DFT results

According to r²SCAN, CdMgS2 [P-4m2] has a largest longitudinal component of the piezoelectric stress tensor in any direction of 0.35 C m⁻², a maximum longitudinal piezoelectric strain coefficient of 6.1 pC/N, a maximum shear piezoelectric response d_shear of 11.2 pC/N, a magnitude of the hydrostatic piezoelectric coefficient dh of 0.0 pC/N, a piezoelectric voltage constant g33 maximized over crystal orientation of 88.2 mV m/N and a maximum piezoelectric coupling k² for the thickness mode of 1.8 %.

At the r²SCAN level, O4SrTlV [P2_12_12_1] shows a largest longitudinal component of the piezoelectric stress tensor in any direction of 0.10 C m⁻², a maximum longitudinal piezoelectric strain coefficient of 1.8 pC/N, a maximum shear piezoelectric response d_shear of 6.2 pC/N, a magnitude of the hydrostatic piezoelectric coefficient dh of 0.0 pC/N, a piezoelectric voltage constant g33 maximized over crystal orientation of 12.4 mV m/N and a maximum piezoelectric coupling k² for the thickness mode of 0.1 %.

According to r²SCAN+U and HSE06, FeMgO6Te [P312] has a largest longitudinal component of the piezoelectric stress tensor in any direction of 0.43 C m⁻², a maximum longitudinal piezoelectric strain coefficient of 3.1 pC/N, a maximum shear piezoelectric response d_shear of 6.7 pC/N, a magnitude of the hydrostatic piezoelectric coefficient dh of 0.0 pC/N, a piezoelectric voltage constant g33 maximized over crystal orientation of 23.6 mV m/N and a maximum piezoelectric coupling k² for the thickness mode of 0.5 %.

According to r²SCAN, AsMgPSi [Cc] has a largest longitudinal component of the piezoelectric stress tensor in any direction of 0.21 C m⁻², a maximum longitudinal piezoelectric strain coefficient of 2.4 pC/N, a maximum shear piezoelectric response d_shear of 6.3 pC/N, a magnitude of the hydrostatic piezoelectric coefficient dh of 0.1 pC/N, a piezoelectric voltage constant g33 maximized over crystal orientation of 25.6 mV m/N and a maximum piezoelectric coupling k² for the thickness mode of 0.3 %.

According to r²SCAN, TiAuGa [F-43m] has a largest longitudinal component of the piezoelectric stress tensor in any direction of 0.35 C m⁻², a maximum longitudinal piezoelectric strain coefficient of 2.4 pC/N, a maximum shear piezoelectric response d_shear of 4.1 pC/N, a magnitude of the hydrostatic piezoelectric coefficient dh of 0.0 pC/N, a piezoelectric voltage constant g33 maximized over crystal orientation of 10.3 mV m/N and a maximum piezoelectric coupling k² for the thickness mode of 0.2 %.

At the r²SCAN+rVV10 and r²SCAN level, AlLa3Se6 [Cmc2_1] shows a largest longitudinal component of the piezoelectric stress tensor in any direction of 0.09 C m⁻², a maximum longitudinal piezoelectric strain coefficient of 1.5 pC/N, a maximum shear piezoelectric response d_shear of 3.0 pC/N, a magnitude of the hydrostatic piezoelectric coefficient dh of 1.6 pC/N, a piezoelectric voltage constant g33 maximized over crystal orientation of 13.0 mV m/N and a maximum piezoelectric coupling k² for the thickness mode of 0.1 %.

According to r²SCAN, CCs3O8V [Cm] has a largest longitudinal component of the piezoelectric stress tensor in any direction of 0.24 C m⁻², a maximum longitudinal piezoelectric strain coefficient of 11.1 pC/N, a maximum shear piezoelectric response d_shear of 20.0 pC/N, a magnitude of the hydrostatic piezoelectric coefficient dh of 2.0 pC/N, a piezoelectric voltage constant g33 maximized over crystal orientation of 150 mV m/N and a highest transverse thin-film piezoelectric coefficient e31,f of 0.24 C m⁻².

At the r²SCAN+U and HSE06 level, MnTaMoO6 [P42nm] shows a largest longitudinal component of the piezoelectric stress tensor in any direction of 0.59 C m⁻², a maximum longitudinal piezoelectric strain coefficient of 4.2 pC/N, a maximum shear piezoelectric response d_shear of 11.0 pC/N, a magnitude of the hydrostatic piezoelectric coefficient dh of 1.5 pC/N, a piezoelectric voltage constant g33 maximized over crystal orientation of 12.6 mV m/N and a maximum piezoelectric coupling k² for the thickness mode of 0.3 %.